Computed values

Q: What does PET-OMat-S (machine-learned potential) give for CsRbGd2Se4 (P2/m)?
A: The alloy formation enthalpy from the R-3m parent compounds RbGdSe2 and CsGdSe2 is 4.488 meV/atom.